Compound & Case & Theory & Remark & Result \\
\hline
Cl-modified Si(100) (10.2 Cl nm⁻² added to the bare p(2×2) buckled-dimer reconstruction) & one impact of a neutral 25 eV Ar atom, incidence ⊥ surface, Cl 1.95 Å off the incident axis at depth 1.1 Å, Si 1.75 Å off it at depth 4.3 Å, slab T = 0 K, depth from the top host atom (+ below, − above) & r²SCAN molecular dynamics & one trajectory, not a mean & depth of the projectile (at 39.2 fs) 1.80 Å; depth of the projectile (at 46.1 fs) 2.41 Å; depth of the projectile (at 68.2 fs) 3.99 Å; depth of the projectile (at 76.8 fs) 4.28 Å; depth of the projectile (at 233.4 fs) 3.83 Å; depth of the projectile (at 380.4 fs) 1.52 Å \\
W(110) without adsorbates & one impact of a neutral 25 eV H atom, normal incidence, aimed 0.1 Å from the topmost W atom, impact parameters 0.10 Å to top-layer W and 1.48 Å to W lying 2.1 Å below the top, slab temperature 0 K, depth measured from the topmost host atom (negative above it) & r²SCAN molecular dynamics & one trajectory, not a mean; leaves out the loss to the electrons, which may be larger & depth of the projectile (at 0.1 fs) -2.86 Å; depth of the projectile (at 1 fs) -2.23 Å; depth of the projectile (at 1.9 fs) -1.60 Å; depth of the projectile (at 2.8 fs) -0.98 Å; depth of the projectile (at 3.4 fs) -0.80 Å; depth of the projectile (at 4.4 fs) -1.19 Å \\
clean (-111) surface of monoclinic HfO2 & one impact of a neutral 15 eV Ar atom, incident along the normal, aimed at a point 0.1 Å from the middle of the widest gap between the top atoms, on a line that passes 0.30 Å from O 2.0 Å below the top and 1.78 Å from Hf 1.5 Å below the top, slab at 0 K, depths below the host's highest atom, negative above it & r²SCAN molecular dynamics & one trajectory, not a mean & depth of the projectile (at 50.9 fs) 0.61 Å; depth of the projectile (at 69.4 fs) 0.13 Å; depth of the projectile (at 82 fs) -0.52 Å; depth of the projectile (at 93.4 fs) -1.17 Å; depth of the projectile (at 104.3 fs) -1.82 Å; depth of the projectile (at 115.1 fs) -2.47 Å \\
bare Pt(111) & one impact of a neutral 14.3 eV Xe atom, incident at 45° from the normal, on a line that passes 1.69 Å from Pt at the top and 0.41 Å from Pt at the top, slab at 0 K, depths below the host's highest atom, negative above it & r²SCAN molecular dynamics & one trajectory, not a mean & depth of the projectile (at 77.5 fs) -1.92 Å; depth of the projectile (at 91.4 fs) -1.78 Å; depth of the projectile (at 128.8 fs) -2.03 Å; depth of the projectile (at 165.8 fs) -2.83 Å; depth of the projectile (at 202.2 fs) -3.65 Å; depth of the projectile (at 238.6 fs) -4.47 Å \\
(0001) facet of a graphite crystal & one impact of a neutral 48 eV Ar atom, 0° off-normal, 0 K slab, initial line of flight 0.70 and 0.72 Å from two C atoms of the top layer, depth z positive into the slab from the outermost host atom & r²SCAN molecular dynamics & one trajectory, not a mean & depth of the projectile (at 34.9 fs) -0.04 Å; depth of the projectile (at 70.6 fs) 0.49 Å; depth of the projectile (at 102.9 fs) -0.81 Å; depth of the projectile (at 113.1 fs) -1.45 Å; depth of the projectile (at 122.9 fs) -2.08 Å; depth of the projectile (at 141.9 fs) -3.31 Å \\
a-SiO2 surface model carrying 1.4 free OH per square nanometre & one impact of a neutral 35 eV Ar atom, incident along the normal, aimed at a point 0.1 Å from the highest Si atom, on a line that passes 1.28 Å from O at the top and 1.96 Å from H 0.1 Å above the top, slab at 0 K, depths below the host's highest atom, negative above it & r²SCAN molecular dynamics & one trajectory, not a mean; a learned potential made the glass & depth of the projectile (at 1 fs) -3.07 Å; depth of the projectile (at 6 fs) -2.42 Å; depth of the projectile (at 11 fs) -1.78 Å; depth of the projectile (at 16.3 fs) -1.13 Å; depth of the projectile (at 22.5 fs) -0.51 Å; depth of the projectile (at 24 fs) -0.40 Å \\
Cu(111) without adsorbates & one impact of a neutral 25 eV H atom, incident along the normal, on a line that passes 0.71 Å from Cu at the top and 1.90 Å from Cu at the top, slab at 0 K, at the moment of the greatest force on the projectile & r²SCAN molecular dynamics & the slab is thin for this impact; one trajectory, not a mean; leaves out the loss to the electrons, which may be larger & depth of the projectile (below the host's highest atom, negative above it) 8.72 Å \\